Simulation summary

Calculations on 0.6% Sb-doped Ag with 25 nm grains and Σ5(310) GBs with VASP (PBEsol) with Borisov's relation yield an Ag grain-boundary diffusion activation energy at the post-anneal solute coverage of 0.599 eV, a solute concentration in the bulk of the grains of 0.148 at% and a segregation energy ΔE_seg of -0.495 eV.